formula	space group	theory	formation energy [eV/atom]
GaInMn2Zr2	Cmcm, orthorhombic	r2SCAN meta-GGA	-0.36
Zn5Ca3Ge	C2/m, monoclinic	r2SCAN meta-GGA	-0.39
Cs2Zn2S3O12	P1, triclinic	r2SCAN meta-GGA	-1.73
3R-molybdenum sulfoselenide	R3m, rhombohedral	r2SCAN+rVV10	-0.87
Pt3PdS4	Cmmm, orthorhombic	HSEsol	-0.63
ZnCdLi2Sb2	I-42d, tetragonal	r2SCAN+rVV10	-0.44
Be5GeO4N2	P-4m2	r2SCAN meta-GGA	-2.18
gallium(II) oxide	P63/mmc, hexagonal	r2SCAN+rVV10	-1.65